crystal	case	functional	remark	result
amorphous InGaZnO4 (quenching rate = 270 K/ps) with one O atom replaced by F	charge +1, as a fluoride ion, with F bonded to Ga at 1.88 Å, Zn at 2.10 Å, In at 2.21 Å	DFT-r2SCAN	a learned potential made the glass	maximum harmonic wavenumber ν̃_max of the defect atoms, host held fixed 500 cm^-1; q_Bader of that F -0.79 e
amorphous gallium zinc oxide (1:1 Ga:Zn) with one O replaced by F	charge state +1, fluoride ion, bond lengths F–Ga 1.85 Å and F–Zn 2.20 Å	DFT-r2SCAN	a learned potential made the glass	maximum harmonic wavenumber ν̃_max of the defect atoms, host held fixed 453 cm^-1; q_Bader of that F -0.79 e
F_O defect in a-In-Ga-Zn-O with a cation ratio of In:Ga:Zn = 5:1:6	charge state +1, fluoride ion, bond lengths F–Ga 1.86 Å and F–In 2.11 Å	DFT-r2SCAN	a learned potential made the glass	maximum harmonic wavenumber ν̃_max of the defect atoms, host held fixed 483 cm^-1; q_Bader of that F -0.77 e
interstitial O in non-crystalline In2O3	charge -2, as an oxide ion, with O bonded to In at 2.09 Å, In at 2.15 Å, In at 2.24 Å, In at 2.34 Å	DFT-r2SCAN	a learned potential made the glass	maximum harmonic wavenumber ν̃_max of the defect atoms, host held fixed 516 cm^-1; q_Bader of that O -1.27 e
F_i defect in amorphous In-Ga-Zn oxide, cation ratio In:Ga:Zn = 3:1:1	charge: -1, species: fluoride, F neighbors: In 2.23 Å, In 2.35 Å, In 2.53 Å	DFT-r2SCAN	a learned potential made the glass	maximum harmonic wavenumber ν̃_max of the defect atoms, host held fixed 314 cm^-1; q_Bader of that F -0.82 e
amorphous indium gallium oxide (1:1 In:Ga) with one O replaced by Cl	charge +1, as a chloride ion, with Cl bonded to Ga at 2.45 Å, In at 2.52 Å, In at 2.70 Å	DFT-r2SCAN	a learned potential made the glass	maximum harmonic wavenumber ν̃_max of the defect atoms, host held fixed 284 cm^-1; q_Bader of that Cl -0.63 e
O_i defect in amorphous In-Ga-Zn oxide, cation ratio In:Ga:Zn = 2:1:1	charge -2, as an oxide ion, with O bonded to Ga at 1.86 Å, Zn at 1.89 Å, In at 2.17 Å	DFT-r2SCAN	a learned potential made the glass	maximum harmonic wavenumber ν̃_max of the defect atoms, host held fixed 665 cm^-1; q_Bader of that O -1.29 e
interstitial O in non-crystalline Ga-Zn oxide of metal ratio Ga:Zn = 2:1	charge -2, as an oxide ion, with O bonded to Ga at 1.85 Å, Ga at 2.01 Å, Ga at 2.06 Å, Ga at 2.07 Å	DFT-r2SCAN	a learned potential made the glass	maximum harmonic wavenumber ν̃_max of the defect atoms, host held fixed 643 cm^-1; q_Bader of that O -1.34 e
amorphous gallium zinc oxide (1:5 Ga:Zn) with one O replaced by F	charge -1, as a fluoride ion, with two electrons trapped near it, with F bonded to Zn at 2.02 Å, Zn at 2.19 Å, Zn at 2.24 Å	DFT-r2SCAN	a learned potential made the glass; the ion has left its site, so it's more like an interstitial near a neutral vacancy	maximum harmonic wavenumber ν̃_max of the defect atoms, host held fixed 320 cm^-1; q_Bader of that F -0.81 e
N on O's site in amorphous In-Ga-Zn oxide (In:Ga:Zn = 2:1:2)	charge -1, as a nitride ion, with N bonded to Ga at 1.89 Å, Zn at 1.92 Å, Zn at 1.92 Å, In at 2.13 Å	DFT-r2SCAN	a learned potential made the glass	maximum harmonic wavenumber ν̃_max of the defect atoms, host held fixed 690 cm^-1; q_Bader of that N -1.58 e
amorphous indium gallium oxide (1:2 In:Ga) with one O replaced by F	charge -1, as a fluoride ion, with two electrons trapped near it, with F bonded to Ga at 1.86 Å, Ga at 2.14 Å	DFT-r2SCAN	a learned potential made the glass	maximum harmonic wavenumber ν̃_max of the defect atoms, host held fixed 440 cm^-1; q_Bader of that F -0.79 e
interstitial O in non-crystalline In-Zn oxide of metal ratio In:Zn = 1:3	charge -2, as an oxide ion, with O bonded to Zn at 1.93 Å, Zn at 1.98 Å, Zn at 2.00 Å, Zn at 2.12 Å	DFT-r2SCAN	a learned potential made the glass	maximum harmonic wavenumber ν̃_max of the defect atoms, host held fixed 486 cm^-1; q_Bader of that O -1.27 e
F on O's site in amorphous In-Ga-Zn oxide (In:Ga:Zn = 3:1:2)	charge +1, as a fluoride ion, with F bonded to Zn at 2.07 Å, In at 2.17 Å, In at 2.46 Å	DFT-r2SCAN	a learned potential made the glass	maximum harmonic wavenumber ν̃_max of the defect atoms, host held fixed 376 cm^-1; q_Bader of that F -0.80 e
amorphous gallium zinc oxide (1:2 Ga:Zn) with one O replaced by N	charge -1, as a nitride ion, with N bonded to Zn at 1.94 Å, Zn at 1.97 Å, Zn at 1.98 Å, Zn at 2.04 Å, Zn at 2.09 Å	DFT-r2SCAN	a learned potential made the glass	maximum harmonic wavenumber ν̃_max of the defect atoms, host held fixed 597 cm^-1; q_Bader of that N -1.56 e
amorphous indium gallium oxide (1:5 In:Ga) with one O replaced by F	charge -1, as a fluoride ion, with two electrons trapped near it, with F bonded to Ga at 1.84 Å, In at 2.27 Å	DFT-r2SCAN	a learned potential made the glass	maximum harmonic wavenumber ν̃_max of the defect atoms, host held fixed 470 cm^-1; q_Bader of that F -0.78 e
F_i defect in amorphous In-Ga-Zn oxide, cation ratio In:Ga:Zn = 1:4:1	fluorine incorporated as fluoride, bridging two gallium atoms at 1.91 and 2.09 Å, defect charge -1	DFT-r2SCAN	a learned potential made the glass	maximum harmonic wavenumber ν̃_max of the defect atoms, host held fixed 429 cm^-1; q_Bader of that F -0.80 e